cubic Ga$_7$Pd (Fm$\bar{3}$m, no. 225); optB86b-vdW; cell volume per atom: 17.1 Å3/atom
cubic ClK$_2$O$_6$Sc (Fm$\bar{3}$m, no. 225); r²SCAN; cell volume per atom: 11.1 Å3/atom
orthorhombic C$_4$MoTa$_2$V (Pmm2, no. 25); SevenNet-l3i5 (machine-learned potential); cell volume per atom: 10.7 Å3/atom
rhombohedral BaLi$_4$P$_2$ (R$\bar{3}$m, no. 166); HSE06; calculated bandgap energy: 1.37 eV